Computed values

According to LC-ωPBE, a threefold-coordinated Ge atom with one dangling bond and three Ge neighbours, near the interface between GeO2 and Ge(111) (1.0 Å into the Ge from interface 1, total charge 0, reaction: Ge• + H2 → Ge-H + H) (remark: one path at one site in one model; the released atom ends up bonded, not free; may include a change elsewhere in the stack; the reactants have a lower arrangement; not checked against measurements) has an energy of the initial state relative to the neutral dangling bond alone and H2 in the gas of 0.45 eV.